N on Se's site beside N on Se's site in the same plane in free-standing monolayer 2H-WSe2 was studied in r2SCAN+rVV10 (remark: not checked against measurements), where its zero-charge defect formation energy, reservoirs N2 gas and elemental solid Se equals 2.06 eV.
C on S's site in free-standing monolayer MoS2 (2H) under 2% biaxial tension was studied in rev-vdW-DF2 (remark: a lower bound, as the guest's own compounds aren't counted; not checked against measurements), where its zero-charge formation energy under molybdenum-rich conditions, with carbon from graphite equals 2.41 eV and its zero-charge formation energy under sulfur-rich conditions, with carbon from graphite equals 3.73 eV.